First-principles data

CHN5O3 (space group Cc) by r²SCAN+rVV10 -> mean Bader basin volume (C) 5.7 Å³, mean Bader basin volume (H) 1.5 Å³, mean Bader basin volume (N) 10.4 Å³, mean Bader basin volume (O) 15.3 Å³
Ba2Np2O7 (space group Imma) by r²SCAN+U -> net spin moment (with spin-orbit coupling) 3.80 μB per formula unit
YIrB4 (space group Pbam) by r2SCAN -> plasma frequency 3.12 eV, rms Fermi velocity 4.70 ×10⁵ m/s, resistivity times mean free path 24.9 ×10⁻¹⁶ Ω m², lowest plasma frequency 2.40 eV, highest plasma frequency 3.45 eV, resistivity times mean free path along best axis 21.6 ×10⁻¹⁶ Ω m²
Cs2KNaSn4 (space group Cmcm) by r2SCAN -> energy above hull 25 meV/atom, cohesive energy 2.40 eV/atom, density 3.92 g/cm³, formation energy with spin-orbit coupling -0.359 eV/atom
CaCoIn4 (space group Pmma) by r2SCAN -> states at the Fermi level per eV per atom of its element (Ca 3d) 0.19, states at the Fermi level per eV per atom of its element (Co 3d) 0.53, states at the Fermi level per eV per atom of its element (In 5s) 0.025, states at the Fermi level per eV per atom of its element (In 5p) 0.17
Ca3Pt2Ge4 (space group C2/m) by r2SCAN -> permittivity at 633 nm (ε1) -2.6, permittivity at 633 nm (ε2) 16
Na3ScCr2O6 (space group C2/m) by r²SCAN+U -> electron density of states mass 7.7 m_e, effective density of conduction states at 300 K 5.3e+20 per cm³, distance to the next conduction band of its spin 0.03 eV, hole mass 6.4 m_e, hole density of states mass 9.6 m_e, effective density of valence states at 300 K 7.4e+20 per cm³
InBrF (space group C2/m) by r²SCAN+rVV10 -> electron mass (along b) 0.46 m_e, electron mass (at 2° from [10−1]) 0.55 m_e, electron mass (at 10° from [101]) 2.6 m_e
AgH4Te (space group C2/m) by r²SCAN+rVV10 shifted to the HSE06 gap -> refractive index at 589 nm (at 44° from c) 2.25, refractive index at 589 nm (at 12° from a) 2.51, refractive index at 589 nm (along b) 2.50
SrCaBi2 (space group P4/mmm) by r²SCAN+rVV10 -> states at the Fermi level per eV per atom of its element (Sr 4d) 0.16, states at the Fermi level per eV per atom of its element (Ca 3d) 0.15, states at the Fermi level per eV per atom of its element (Bi 6s) 0.018, states at the Fermi level per eV per atom of its element (Bi 6p) 0.47
Hf2TeS6 (space group C2/m) by r²SCAN+rVV10 shifted to the HSE06 gap -> refractive index at 589 nm (at 38° from a) 2.99, refractive index at 589 nm (along b) 3.91, refractive index at 589 nm (at 50° from c) 4.29
Mg2CoF6 (space group R3) by r²SCAN+U -> electrons per atom (filled shells, Co 3d) 7.1, band centre from the valence band top (filled shells, Co 3d) -2.06 eV, electrons per atom (filled shells, F 2p) 5.8, band centre from the valence band top (filled shells, F 2p) -3.80 eV
Cs3PO3S (space group P21/m) by r2SCAN -> electron density of states mass 0.44 m_e, effective density of conduction states at 300 K 7.3e+18 per cm³, distance to the next conduction band 0.42 eV, hole mass 11 m_e, hole density of states mass 8.4 m_e, effective density of valence states at 300 K 6.1e+20 per cm³
Ca2Zn5Al3 (space group P-4m2) by r2SCAN -> colour CIELAB (L*) 80, colour CIELAB (a*) 2, colour CIELAB (b*) -4, colour CIELAB (C*) 4
Y3InO (space group P1) by r²SCAN+rVV10 -> electrons outside the atoms per formula unit 0.16
La2Rh3Ge (space group R-3m) by r2SCAN -> bulk modulus 128 GPa
Sc4PdCu3 (space group P4/mmm) by r2SCAN (remark: metallic, and in good metals electrons carry most of the heat) -> bulk over shear modulus 2.39, longitudinal sound speed 5.24 km/s, transverse sound speed 2.72 km/s, mean sound speed 3.04 km/s, Debye temperature 351 K, minimum lattice thermal conductivity 0.89 W/(m K)
V2WMn (space group F-43m) by r2SCAN -> magnetic moment 0.17 μB per atom
La4Ir3Ge (space group Pmm2) by r2SCAN -> shear modulus 19.6 GPa, Young's modulus 54.6 GPa, Poisson ratio 0.39, density 10.1 g/cm³, hydrostatic bulk modulus 86.3 GPa, universal anisotropy index 0.81
Y3ScIr8 (space group R3m) by r2SCAN -> electrons per atom (filled shells, Y 4d) 2.1, band centre from the Fermi level (filled shells, Y 4d) -3.00 eV, electrons per atom (filled shells, Sc 3d) 1.7, band centre from the Fermi level (filled shells, Sc 3d) -2.50 eV, electrons per atom (filled shells, Ir 5d) 8.0, band centre from the Fermi level (filled shells, Ir 5d) -3.11 eV
AgBC4N4 (space group P-43m) by r2SCAN -> gap slope with pressure -51.0 meV/GPa, calculated gap slope with log volume 1.87 eV, calculated least direct gap slope with log volume 1.52 eV, hydrostatic bulk modulus 36.7 GPa
Co5Ir2 (space group C2/m) by r2SCAN -> shear modulus 103 GPa, Young's modulus 269 GPa, Poisson ratio 0.30, density 13.2 g/cm³, hydrostatic bulk modulus 226 GPa, universal anisotropy index 0.97
Ta3Al2 (space group P4132) by r2SCAN -> mean Bader charge (Ta) -0.07 e, mean Bader charge (Al) 0.10 e
CaAu4Sb (space group F-43m) by r2SCAN -> interband ε2 (0.5 eV) 1.4, interband ε2 (0.75 eV) 34, interband ε2 (1 eV) 23, interband ε2 (1.25 eV) 24, interband ε2 (1.5 eV) 30, interband ε2 (2 eV) 22
YZrAs (space group I4/mmm) by r2SCAN -> absorption of a small sphere in water (400 to 700 nm) 18 μm²/μm³, absorption of a small sphere in water (700 to 1350 nm) 7.1 μm²/μm³
LaB2C (space group Pbam) by r2SCAN -> unscreened plasma energy of free electrons 2.80 eV, least unscreened plasma energy over polarisations 2.56 eV, lowest plasmon 15.72 eV, sunlight absorbed by an opaque piece 54 %, daylight through a 10 nm film 39 %, width of hyperbolic range 0.00 eV
TeS7Br2 (space group Pnma) by r²SCAN+rVV10 -> formation energy -0.11 eV per atom
Ti6CN (space group C2/m) by r2SCAN -> field gradient Vzz (C) 0.53 ×10²¹ V/m², field gradient's asymmetry (C) 0.42, field gradient Vzz (N) 0.69 ×10²¹ V/m², field gradient's asymmetry (N) 0.99, quadrupole coupling size (N) 0.343 MHz, highest NQR line (N) 0.342 MHz
KZnVCl6 (space group C2/c) by r²SCAN+U+rVV10 shifted to the HSE06 gap -> refractive index at long wavelengths 1.76, electronic permittivity 3.08, refractive index at 589 nm 1.79, birefringence at long wavelengths 0.037, birefringence at 589 nm 0.045, Abbe number 28
K3NO4 (space group Pnma) by r2SCAN -> formation energy -1.16 eV per atom
Cs2Na2P2Se6 (space group C2/m) by r²SCAN+rVV10 -> mean Bader basin volume (Cs) 38.6 Å³, mean Bader basin volume (Na) 10.9 Å³, mean Bader basin volume (P) 15.0 Å³, mean Bader basin volume (Se) 40.2 Å³
CaTa2O6 (space group P-31m) by r²SCAN shifted to the HSE06 gap -> refractive index at 589 nm (across c) 2.06, refractive index at 589 nm (along c) 1.92